| Crystal | Symmetry | Case | Functional | Remark | Result |
|---|---|---|---|---|---|
| SrZn2Si2 | Imm2 | (010) slab, thickness t = 8.9 Å | DFT-PBEsol | doubtful | electronic density of states near the Fermi level (within about 0.2 eV) 0.353 states/eV per atom |
| Cr2TiS4 | C2/m | (001) surface, 10.6 Å film | DFT-PBEsol | - | electronic density of states near the Fermi level (within about 0.2 eV) 0.703 states/eV per atom; degree of spin polarisation around EF 26.63 %; largest atomic spin magnetic moment 1.330 μ_B |
| hexagonal tungsten mononitride | P-6m2 | (11-20) slab, thickness t = 11.4 Å | DFT (LDA) | - | electronic density of states near the Fermi level (within about 0.2 eV) 0.521 states/eV per atom |
| GaAl3As4 | P-3m1 | (11-20) slab, thickness t = 3.7 Å | DFT-PBE | - | electronic density of states near the Fermi level (within about 0.2 eV) 0.305 states/eV per atom |
| HfWNi4 | C2/m | - | DFT-PBE | - | electronic density of states near the Fermi level (within about 0.2 eV) 0.482 states/eV per atom |
| HfTiTe10 | Amm2 | 2D sheet, 2 monolayers | DFT-PBE | doubtful | electronic density of states near the Fermi level (within about 0.2 eV) 0.074 states/eV per atom |
| CoNiAl2 | P2_1 | (100) slab, thickness t = 4.6 Å | DFT (r2SCAN) | doubtful | electronic density of states near the Fermi level (within about 0.2 eV) 0.711 states/eV per atom |
| ScAlAs2 | R-3m | (11-20) slab, thickness t = 5.7 Å | optB86b-vdW | - | electronic density of states near the Fermi level (within about 0.2 eV) 0.499 states/eV per atom |
| L10 NiCu | P4/mmm | (110) surface, 3.5 Å film | DFT (LDA) | doubtful | electronic density of states near the Fermi level (within about 0.2 eV) 1.834 states/eV per atom |
| Ce2O3 (dicerium trioxide) | P-3m1 | (0001) slab, thickness t = 5.9 Å | revPBE | - | electronic density of states near the Fermi level (within about 0.2 eV) 2.192 states/eV per atom; degree of spin polarisation around EF 99.57 %; largest atomic spin magnetic moment 0.857 μ_B |
| Ni2GeSi | Pmc2_1 | (010) slab, thickness t = 11.3 Å | DFT (r2SCAN) | - | electronic density of states near the Fermi level (within about 0.2 eV) 0.462 states/eV per atom |
| HfZrZn2 | P4mm | (110) surface, 8.7 Å film | DFT-PBE | - | electronic density of states near the Fermi level (within about 0.2 eV) 0.875 states/eV per atom |
| HfZrRu2Sb2 | R3m | - | DFT-PBEsol | - | electronic density of states near the Fermi level (within about 0.2 eV) 1.284 states/eV per atom |
| hexagonal close-packed lutecium | - | (11-20) slab, thickness t = 6.9 Å | DFT-PBEsol | - | electronic density of states near the Fermi level (within about 0.2 eV) 1.663 states/eV per atom |
| NbMoN2 | P-6m2 | (11-20) slab, thickness t = 7.3 Å | DFT-PBE | - | electronic density of states near the Fermi level (within about 0.2 eV) 0.407 states/eV per atom |
| B2 FeRh | Pm-3m | (110) surface, 10.5 Å film | DFT-PBEsol | - | electronic density of states near the Fermi level (within about 0.2 eV) 0.897 states/eV per atom; degree of spin polarisation around EF -59.16 %; largest atomic spin magnetic moment 3.152 μ_B |
| L11 PtCu | R-3m | - | BLYP | - | electronic density of states near the Fermi level (within about 0.2 eV) 0.394 states/eV per atom; average band velocity magnitude at EF 8.007 10⁵ m/s |
| WC-type molybdenum mononitride | - | (11-20) slab, thickness t = 7.1 Å | DFT-PBEsol | - | electronic density of states near the Fermi level (within about 0.2 eV) 0.660 states/eV per atom |
| LiTi2O4 | Imm2 | (010) surface, 4.0 Å film | r²SCAN+D3(BJ) | - | electronic density of states near the Fermi level (within about 0.2 eV) 0.463 states/eV per atom |
| TiMnZnPb | Pmm2 | (110) slab, thickness t = 7.1 Å | DFT-PBEsol | doubtful | electronic density of states near the Fermi level (within about 0.2 eV) 0.826 states/eV per atom; degree of spin polarisation around EF -25.04 %; largest atomic spin magnetic moment 3.197 μ_B |
| TiTaSi2 | P-6m2 | (11-20) slab, thickness t = 8.7 Å | DFT-PBEsol | - | electronic density of states near the Fermi level (within about 0.2 eV) 0.669 states/eV per atom |
| MnFeCo | P3m1 | (11-20) slab, thickness t = 6.1 Å | DFT-PBEsol | doubtful | electronic density of states near the Fermi level (within about 0.2 eV) 1.209 states/eV per atom; degree of spin polarisation around EF -32.01 %; largest atomic spin magnetic moment 3.073 μ_B |
| tetragonal LaC2 | I4/mmm | (110) surface, 11.2 Å film | DFT-PBE | - | electronic density of states near the Fermi level (within about 0.2 eV) 0.375 states/eV per atom |
| TiNbO4 | I-4m2 | (100) slab, thickness t = 5.9 Å | DFT-PBEsol | - | electronic density of states near the Fermi level (within about 0.2 eV) 0.372 states/eV per atom; degree of spin polarisation around EF 28.95 %; largest atomic spin magnetic moment 0.116 μ_B |
| CsCl-type AlRu | - | (110) slab, thickness t = 6.4 Å | DFT (r2SCAN) | - | electronic density of states near the Fermi level (within about 0.2 eV) 0.840 states/eV per atom |
| Ru2Co3Si5 | P4/mmm | (110) slab, thickness t = 6.1 Å | DFT-PBEsol | doubtful | electronic density of states near the Fermi level (within about 0.2 eV) 0.440 states/eV per atom |
| Fe2SeTe | P-6m2 | (11-20) slab, thickness t = 5.8 Å | PW91 | - | electronic density of states near the Fermi level (within about 0.2 eV) 1.013 states/eV per atom; degree of spin polarisation around EF -37.07 %; largest atomic spin magnetic moment 1.953 μ_B |
| Ta | Im-3m | - | DFT (LDA) | - | electronic density of states near the Fermi level (within about 0.2 eV) 1.315 states/eV per atom; average band velocity magnitude at EF 6.162 10⁵ m/s |
| CoSi2 | - | (111) film, about 12 Å thick, with V for the outermost Si | WC | doubtful | electronic density of states near the Fermi level (within about 0.2 eV) 0.438 states/eV per atom |
| Ti2ZrCN2 | I4mm | (110) slab, thickness t = 4.4 Å | DFT (r2SCAN) | - | electronic density of states near the Fermi level (within about 0.2 eV) 0.464 states/eV per atom |
| Pd | Fm-3m | (001) surface, 11.7 Å film | DFT-PBE | - | electronic density of states near the Fermi level (within about 0.2 eV) 2.177 states/eV per atom |
| C54-titanium disilicide | - | - | DFT-PBE | - | electronic density of states near the Fermi level (within about 0.2 eV) 0.375 states/eV per atom |